Compound & Case & Method & Remark & Average high-frequency dielectric constant ε$_∞$ \\
\hline
Ba-Mo co-doped m-HfO$_2$ (P21/c), 6.25 cat% Ba and 6.25 cat% Mo & zero stress, one Hf$_{28}$Ba$_2$Mo$_2$O$_{64}$ special quasirandom structure (SQS) & DFT (PBEsol) & not checked against measurements & 5.18 \\
polar orthorhombic HfO$_2$ (space group 29) with cation-site Ga at 18.8% and compensating O vacancies on 4.69% of the O sublattice & zero stress, one Hf$_{26}$Ga$_6$O$_{61}$ special quasirandom structure (SQS) & HSE06 hybrid DFT & not checked against measurements & 4.24 \\
titanium-doped Hf$_{0.5}$Zr$_{0.5}$O$_2$, monoclinic P21/c polymorph, 18.8% cation-site doping & zero stress, one Hf$_{13}$Zr$_{13}$Ti$_6$O$_{64}$ special quasirandom structure (SQS) & r2SCAN meta-GGA & not checked against measurements & 5.01 \\
polar orthorhombic (Pca21) ZrO$_2$ with Te on 3.12% of the cation sites & zero stress, one Zr$_{31}$TeO$_{64}$ special quasirandom structure (SQS) & DFT-LDA & not checked against measurements & 5.59 \\
charge-compensated Yb-doped tetragonal Hf$_{0.5}$Zr$_{0.5}$O$_2$ (P42/nmc) with Yb on 6.25% of cation sites and vacancies on 1.56% of O sites & zero stress, one Hf$_{15}$Zr$_{15}$Yb$_2$O$_{63}$ special quasirandom structure (SQS) & r2SCAN meta-GGA & not checked against measurements & 4.85 \\
tetragonal (P42/nmc) Hf0.5Zr0.5O2 with Y on 18.8% of the cation sites and compensating vacancies on 4.69% of the O sites & stress-free, one quasi-random Hf13Zr13Y6O61 cell & r²SCAN+rVV10 & not checked against measurements; the tetragonal cell is distorted, and is tetragonal only on average; nearer to cubic than to tetragonal & 4.72 \\
tetragonal (P42/nmc) ZrO2 with Lu on 6.25% of the cation sites and compensating vacancies on 1.56% of the O sites & clamped to the polar phase's (111) plane at +2% biaxial strain, in its own lowest orientation, one quasi-random Zr30Lu2O63 cell & r2SCAN meta-GGA & not checked against measurements; the tetragonal cell is distorted, and is tetragonal only on average & 4.93 \\
monoclinic (P21/c) HfO2 with Si on 6.25% of the cation sites, with the dopants filling adjacent cation planes in turn, normal to the polar phase's b axis & stress-free, Hf30Si2O64 cell & r2SCAN meta-GGA & not checked against measurements & 4.46 \\
polar orthorhombic ZrO$_2$ (space group 29) with cation-site Tm at 18.8% and compensating O vacancies on 4.69% of the O sublattice & zero stress, one Zr$_{26}$Tm$_6$O$_{61}$ special quasirandom structure (SQS) & DFT (PBEsol) & not checked against measurements; the polar phase is strongly distorted & 5.24 \\
Si-Ti co-doped m-ZrO$_2$ (P21/c), 6.25 cat% Si and 6.25 cat% Ti & zero stress, one Zr$_{28}$Si$_2$Ti$_2$O$_{64}$ special quasirandom structure (SQS) & r²SCAN+rVV10 & not checked against measurements; the monoclinic phase is strongly distorted & 4.86 \\
Ca-substituted m-phase Hf$_{0.5}$Zr$_{0.5}$O$_2$ (P21/c) with a Ca cation fraction of 6.25% and a compensating O-vacancy fraction of 3.12% & zero stress, one Hf$_{15}$Zr$_{15}$Ca$_2$O$_{62}$ special quasirandom structure (SQS) & r²SCAN+rVV10 & not checked against measurements & 4.60 \\
polar orthorhombic (Pca21) Hf$_{0.5}$Zr$_{0.5}$O$_2$ with Sc on 3.12% of the cation sites and Ta on 3.12% of the cation sites & zero stress, one Hf$_{15}$Zr$_{15}$ScTaO$_{64}$ special quasirandom structure (SQS) & DFT-LDA & not checked against measurements & 5.36 \\
monoclinic (P21/c) ZrO2 with Co on 6.25% of the cation sites and compensating vacancies on 3.12% of the O sites & stress-free, one quasi-random Zr30Co2O62 cell & r²SCAN+rVV10 & not checked against measurements & 4.85 \\
tetragonal (P42/nmc) HfO2 with uncompensated vacancies on 6.25% of the O sites & stress-free, Hf32O60 cell & DFT (PBEsol) & not checked against measurements; the tetragonal cell is distorted, and is tetragonal only on average; the gap is narrow, which makes responses unsure & 6.67 \\
tetragonal (P42/nmc) ZrO2 with Gd on 6.25% of the cation sites and compensating vacancies on 1.56% of the O sites & clamped to the polar phase's (001) plane at -1% biaxial strain, in its own lowest orientation, one quasi-random Zr30Gd2O63 cell & DFT-LDA & not checked against measurements & 5.51 \\
polar orthorhombic ZrO$_2$ (space group 29) with cation-site Sb at 6.25% and compensating O vacancies on 1.56% of the O sublattice & zero stress, one Zr$_{30}$Sb$_2$O$_{63}$ special quasirandom structure (SQS) & r²SCAN+rVV10 & not checked against measurements & 5.18 \\
monoclinic (P21/c) ZrO2 with Er on 18.8% of the cation sites and compensating vacancies on 4.69% of the O sites & stress-free, one quasi-random Zr26Er6O61 cell & HSE06 hybrid DFT & not checked against measurements & 4.29 \\
charge-compensated Al-doped tetragonal HfO$_2$ (P42/nmc) with Al on 12.5% of cation sites and vacancies on 3.12% of O sites & zero stress, one Hf$_{28}$Al$_4$O$_{62}$ special quasirandom structure (SQS) & DFT-LDA & not checked against measurements; the tetragonal cell is distorted, and is tetragonal only on average & 4.87 \\
ZrO$_2$ in the polar orthorhombic Pca2_1 structure with Al replacing 3.12% and Gd replacing 3.12% of the cations, charge-balanced by vacancies on 1.56% of the O sites & zero stress, one Zr$_{30}$AlGdO$_{63}$ special quasirandom structure (SQS) & r²SCAN+rVV10 & not checked against measurements & 4.94 \\
polar orthorhombic (Pca21) Hf$_{0.5}$Zr$_{0.5}$O$_2$ with La on 6.25% of the cation sites and P on 6.25% of the cation sites & zero stress, one Hf$_{14}$Zr$_{14}$La$_2$P$_2$O$_{64}$ special quasirandom structure (SQS) & DFT-LDA & not checked against measurements; the polar phase is strongly distorted; a more distorted form of the stress-free polar phase is lower & 5.15 \\
polar o-HfO$_2$ (Pca2_1) with a cation sublattice that is 6.25% W and 3.12% vacant, the vacancies compensating the W & zero stress, one Hf$_{29}$W$_2$O$_{64}$ special quasirandom structure (SQS) & r²SCAN+rVV10 & not checked against measurements & 4.85 \\
La,Al-codoped t-HfO$_2$ (P42/nmc) with 6.25% La and 6.25% Al on the cation sublattice and 3.12% of O sites vacant for charge compensation & zero stress, one Hf$_{28}$La$_2$Al$_2$O$_{62}$ special quasirandom structure (SQS) & r2SCAN meta-GGA & not checked against measurements; the tetragonal cell is distorted, and is tetragonal only on average & 4.61 \\
Pca21-phase ZrO$_2$ in which Si fills adjacent cation planes normal to b in turn, on 6.25% of the cation sites & Zr$_{30}$Si$_2$O$_{64}$ cell at its equilibrium lattice parameters & r²SCAN+rVV10 & not checked against measurements & 4.95 \\
polar orthorhombic (Pca21) Hf$_{0.5}$Zr$_{0.5}$O$_2$ with Lu on 12.5% of the cation sites and Ta on 12.5% of the cation sites & zero stress, one Hf$_{12}$Zr$_{12}$Lu$_4$Ta$_4$O$_{64}$ special quasirandom structure (SQS) & DFT-LDA & not checked against measurements & 5.37 \\